First-principles data

compound; case; functional; remark; result
4H-SiC (P63mc) doped with aluminum to 1.3×10²¹ cm⁻³ (2.78% of the silicon sites); r2SCAN cell dimensions of the dopant-free crystal, periodic neutral dopants, h site 4-fold coordinated by C, local point group 3m, spin-orbit effects excluded; LAK on r2SCAN geometries; "the same calculation in HSE06 missed its lab check; another form is close in energy, and other methods may prefer it"; "calculated band gap change of the undoped host at the same hole concentration in a jellium background 0.035 eV; optical mass of the pristine host at the same hole density with compensating jellium 1.06 m_e; unscreened free-carrier plasma energy of the dopant-free host under p-type jellium doping to the same carrier concentration 1.32 eV"
Te-doped Si (Fd-3m, 7.7×10²⁰ cm⁻³, 1.56 at.% substitutional Te); periodic charge-neutral doping, pristine r2SCAN lattice constants, SOC not included; TASK on r2SCAN geometries; the same calculation in HSE06 missed its lab check; "calculated Eg(charged) − Eg(neutral) for the undoped host with as many extra electrons in jellium -0.034 eV; optical effective mass of the undoped host with the same number of electrons added in a jellium background 0.358 m_e; unscreened plasma energy ħω_p of the undoped host at the same electron density in jellium 2.44 eV"